{"compound": "InGaZnO4 in a low-density amorphous state at 4.75 g/cm³", "system": "O atom (neighbours Ga at 1.87 Å (which has 4 O), In at 2.11 Å (4 O), In at 2.12 Å (5 O); 3.29 Å from the defect) at an O vacancy (charge 0; the missing O was bonded to 3 In and 1 Ga; nearest metals In at 1.6 Å, In at 2.2 Å, In at 2.5 Å, Ga at 2.6 Å and Zn at 3.4 Å)", "method": "LAK with a full core hole on r2SCAN geometries", "remark": "such values missed their lab check; a learned potential made the glass", "ΔE_onset (O K-edge XAS, relative to the same atom without the defect) [eV]": -0.52, "O K-edge XAS centroid shift vs. the same atom in the defect-free structure [eV]": 0.39}